Simulation summary

Ca₂Cl₂Te₅Y₄ [R-3m, #166] was studied in r2SCAN+rVV10, for the best-conducting or the mean polarisation, where its first plasmon energy E_p (best-conducting or mean polarisation) equals 1.88 eV.
Within r2SCAN+U, BeNiO2 [P3m1] is found to have a K_0 of 191 GPa.
The (116) face of strontium nickel phosphide SrNi₂P₂ [I4/mmm, #139] (no spin) was studied in r2SCAN, where its surface energy σ equals 0.88 J/m^2.
Within r2SCAN, Be2PN3 [Pnma] is found to have a cell volume per atom of 7.9 A^3/atom.
Cs5SnAs2P [P21/c] was studied in r2SCAN+rVV10, where its cell volume per atom equals 38.5 A^3/atom.
tin(II) fluoroborate (Sn(BF₄)₂) [P4/nnc, #126] was studied in HSE06+D3, where its calculated E_g^dir equals 7.14 eV, its mass density equals 2.90 g/cm3 and its energy relative to the most stable decomposition products equals -23 meV per atom.
NbMoGa₈ intermetallic [Pm-3m, #221] was studied in r2SCAN, where its formation enthalpy equals -0.09 eV per atom.
CaNi₂O₁₈P₄V₂ [Pmc2₁, #26] was studied in Boltzmann equation in r2SCAN+U, where its proportion of κ_lat due to intermode phonon tunnelling at 300 K (Boltzmann transport, r²SCAN+U) equals 31.18 % and its average phonon linewidth-to-frequency ratio at 300 K from the Boltzmann transport equation with r2SCAN+U equals 2.96 %.
ThRhPd₂ intermetallic [P4/mmm, #123] (no spin) was studied in r2SCAN+rVV10, where its formation enthalpy equals -0.91 eV per atom.
the potassium vanadium tungsten oxide KVWO₆ [Pna2₁, #33] was studied in DD-r2SCANH with spin-orbit coupling, where its E_g^dir − E_g (DD-r2SCANH) equals 0.00 eV.
NaCa₃Mn₄Sn₄ intermetallic [P4mm, #99] (double counting: fixed, bands: r2scan, kelvin: 600) was studied in r2SCAN+DMFT at 600 K with a fixed double counting, paramagnetic, with an assumed rate for phonons, where its dc resistivity ρ at T = 600 K (DMFT) equals 615 micro-ohm cm and its paramagnetic DMFT Seebeck coefficient at 600 K equals 31 μV K⁻¹.
Within r2SCAN+rVV10, the (0001) face of lithium hafnium phosphide Li₂HfP₂ [P-3m1, #164] is found to have a surface energy σ of 0.50 J/m^2.